First-principles data

At the GGA-PBEsol level, PbSrNa2Cl6 [#146] shows a CBM effective mass of 1.27 m_0.
According to SCAN, ordered Sc0.5In0.5N [#99] has a CBM effective mass of 0.34 m_0.
According to BEEF-vdW, Ba2SeH2 [#164] has a CBM effective mass of 0.69 m_0.
At the r²SCAN level, In2TlKF4 [#6] shows a CBM effective mass of 0.54 m_0.
According to DFT-LDA, Zn2ScSbS6 [#146] has a CBM effective mass of 0.53 m_0.
According to r2SCAN+D4, LiCsSO4 [#216] has a CBM effective mass of 0.60 m_0.
At the r²SCAN level, NaLaOS [#129] shows a CBM effective mass of 0.67 m_0.
At the r²SCAN level, HgBi2F8 [C2/m] shows a CBM effective mass of 1.62 m_0.
At the DFT-LDA level, ordered Mg0.4Zn0.6O [#119] shows a CBM effective mass of 0.24 m_0.
At the GGA-PBEsol level, MgAl2SnAs4 [I-42m] shows a CBM effective mass of 0.09 m_0.
At the GGA-PBEsol level, Pb2Cs2STe2 [#12] shows a CBM effective mass of 0.61 m_0.
According to DFT-LDA, ZnGeN2 [#122] has a CBM effective mass of 0.18 m_0.
At the r²SCAN level, Rb2CsKAg4S4 [C2/m] shows a CBM effective mass of 0.15 m_0.
According to rev-vdW-DF2, BaB2HfO6 [R-3] has a CBM effective mass of 1.22 m_0.
At the PBEsol+SOC level, CrBiO3 [#167] (remark: not the ground state; doubtful: the gap is so narrow that the bands may be inverted) shows a CBM effective mass of 0.62 m_0.
At the DFT-LDA level, ScBiSb2S6 [#160] shows a CBM effective mass of 0.31 m_0.
At the GGA-PBEsol level, NaSrTeI [R3m] shows a CBM effective mass of 0.24 m_0.
According to LAK, Rb2SeI4 [#139] has a CBM effective mass of 0.47 m_0.
According to r2SCAN+rVV10, PbLaCsF6 [#143] (remark: doubtful) has a CBM effective mass of 1.57 m_0.
At the r²SCAN level, Cd6Se2TeS3 [#1] shows a CBM effective mass of 0.12 m_0.
At the r²SCAN level, TlCs3Cl4 [#139] shows a CBM effective mass of 0.83 m_0.
At the optB88-vdW level, Ti2Ru3P2 [R3m] shows a CBM effective mass of 0.73 m_0.
At the rev-vdW-DF2 level, AuAg3Li4S4 [#12] (remark: doubtful) shows a CBM effective mass of 0.50 m_0.
According to r²SCAN, AgAlSiTe3Se [P1] has a CBM effective mass of 0.55 m_0.